Within PBEsol, the Br_{B} defect in hexagonal NbB2 (6.25% Br substitution) is found to have a density of states within about 0.4 eV of the Fermi level of 0.345 states/eV per atom.
Within GAM, Y2RuAgC [P4/mmm, tetragonal] is found to have a density of states within about 0.4 eV of the Fermi level of 0.511 states/eV per atom.
Within HSE06, ordered Cd0.25Hg0.25Zn0.5SnSb2 [C2, monoclinic] (remark: doubtful: it includes the strain energy of another functional's geometry) is found to have an energy of mixing from HgZnSn2Sb4 and CdZnSn2Sb4 in the Ama2 structure of 0.421 meV/atom.
Within TM, a film, in (0001) orientation, of Ag3Ga2 (about 11 Å thick, with tin in place of the outermost gallium) (remark: doubtful: the cells may differ in a second way, such as a distortion that only some of them made, so their differences needn't come from the stated change) is found to have a density of states within about 0.2 eV of the Fermi level of 0.362 states/eV per atom.